Compound; Symmetry; System; Theory; Remark; Volume [Å³/atom]
Ta4RhIn; I422; -; r2SCAN meta-GGA; -; 18.1
Ga2Cr2Y; I4/mmm, tetragonal; -; MACE-MPA-0 (machine-learned potential); -; 18.0
Ga6Ta5; Cmmm, orthorhombic; at 5 GPa; DFT (PBEsol); -; 15.6
WSiC2; R3m; -; r2SCAN meta-GGA; -; 11.6
ordered Hf0.5Ti0.5TaO4; P2/m, monoclinic; -; DFT (PBEsol); doubtful; 11.6
MoVB2; Pm, monoclinic; -; DFT (PBEsol); -; 9.6
Ta2WVTe8; P3m1; -1.6% biaxial strain in the (0001) plane; r2SCAN+rVV10; -; 26.2
Al2Ca2Te5; P-3m1, trigonal; -; HSE06+D3; -; 33.0
NiSbSn; R-3m, rhombohedral; biaxial ε∥ = -0.5%, (0001) plane; PET-OMAD-S (machine-learned potential); -; 20.5
KAgHgS2; C2/m; -3% biaxial strain in the (010) plane; r2SCAN meta-GGA; -; 25.7
C10H12Cl2AgN4O2; P-1, triclinic; -; r2SCAN+D3(BJ); -; 10.3
PbZr2B; R-3m, rhombohedral; -; PBEsol+SOC; -; 19.3
Lu2S3; Pnma; -2% uniaxial strain along [001]; r2SCAN meta-GGA; -; 20.2
GaFe7; I4/mmm, tetragonal; -; PET-OMat-S (machine-learned potential); -; 11.7
Hg2Cd4S3Se3; P3m1; -; PET-MAD-S 1.6 (machine-learned potential); -; 27.3
C10H12N4O5Se; P1, triclinic; -; r2SCAN+D3(BJ); -; 9.3